B3LYP-D4/C-PCM predicts that the second intermediate in the aqueous oxidation of the Ga-As bond of Ga(OH)2(H2O)-AsH2 (a cluster model of GaAs) by H2O2 (3 further explicit waters, etchant at 1 mol/L, multistep oxidation; at this point: with the bond whole and no new group other than water on the metal after the oxidant has split) has a r(Ga–As_leaving) of 2.518 Å.